Compound, System, Method, Remark, Theoretical band gap [eV]
"AbbA CbbC bilayer of GaSe-type Ga2SSe with an S/S interface, atomic planes Se-Ga-Ga-S-S-Ga-Ga-Se from the bottom", "stacking written from the bottom layer up, anion sites capitalized", HSE06 on r2SCAN+rVV10 geometries, not checked against measurements, 2.7